Calculated properties

- the gas-phase dissociation Rh(acac)⁺ → Rh + acac⁺ (rearranged), acac: acetylacetonato: ωB97M-V//ωB97X-D3(BJ) (remark: not checked against measurements; a ground state's spin is unsure; an atom's spin-orbit lowering may be too small) dissociation energy at 0 K 4.76 eV